DFT results

r2SCAN+rVV10 predicts that SnGeSe2 (Pmc21) has a net spin moment of 0.00 μB per atom.
r2SCAN predicts that SrAcCrO4 (I4mm, #107) has a net spin moment of 0.00 μB per atom.
r2SCAN gives Sc2Rh6B (Fm-3m) a net spin moment of 0.00 μB per atom.
HSE06 gives BaLaAlO4 (P2_12_12_1, #19) a net spin moment of 0.00 μB per atom.